First-principles data

## InGa3Se3S (Pm), sheet, 2 layers
DFT (LDA) results
remark: doubtful
hole effective mass m$_h$* harmonically averaged over directions: 2.491 m_e

## monoclinic HfSn$_2$S$_4$Se$_2$ (C2/m, monoclinic)
rVV10 results
remark: doubtful: the gap is so narrow that the bands may be inverted
hole effective mass m$_h$* harmonically averaged over directions: 0.554 m_e

## monoclinic MgTaVO$_6$ (Cm, monoclinic)
PBEsol+U results
hole effective mass m$_h$* harmonically averaged over directions: 2.186 m_e

## trigonal PbMn$_2$Cl$_6$ (P$\bar{3}$1m, trigonal)
r2SCAN+rVV10 results
remark: doubtful
hole effective mass m$_h$* harmonically averaged over directions: 1.593 m_e

## monoclinic TlHfS$_2$F (P2$_1$/m, monoclinic)
HLE16 results
remark: doubtful
hole effective mass m$_h$* harmonically averaged over directions: 0.877 m_e

## rhombohedral Na$_4$AgI$_5$ (R$\bar{3}$m, rhombohedral)
r2SCAN-L results
hole effective mass m$_h$* harmonically averaged over directions: 1.224 m_e

## monoclinic SrMgCuF$_8$ (Cm, monoclinic)
DFT-PBEsol results
remark: doubtful: the gap is so narrow that the bands may be inverted
hole effective mass m$_h$* harmonically averaged over directions: 3.184 m_e

## Y3SbO6 (R-3)
TM results
remark: doubtful
hole effective mass m$_h$* harmonically averaged over directions: 2.109 m_e

## monoclinic In$_3$GaScAlP$_6$ (C2, monoclinic)
DFT-PBEsol results
hole effective mass m$_h$* harmonically averaged over directions: 0.413 m_e
median photon energy hν for optical transitions: 3.737 eV
ΔH$_{mix}$ relative to In$_3$GaAl$_2$P$_6$ (C222) and In$_3$GaSc$_2$P$_6$ (C222): 1.259 meV per atom

## tetragonal SrSe$_3$ (P$\bar{4}$2$_1$m, tetragonal)
r2SCAN+rVV10 results
hole effective mass m$_h$* harmonically averaged over directions: 1.161 m_e
median photon energy hν for optical transitions: 4.215 eV

## Ba4Cd4P4BrCl3 (R3m)
r2SCAN+D3(BJ) results
remark: doubtful
hole effective mass m$_h$* harmonically averaged over directions: 0.385 m_e

## Ga6P5As (C2)
DFT-PBEsol results
hole effective mass m$_h$* harmonically averaged over directions: 0.187 m_e
Hill shear modulus: 51.37 GPa
modulus of elasticity (Hill average): 127.5 GPa
ν$_H$: 0.241
Vickers hardness (empirical model): 7.756 GPa
aggregate compressional wave velocity V$_P$: 5.870 km/s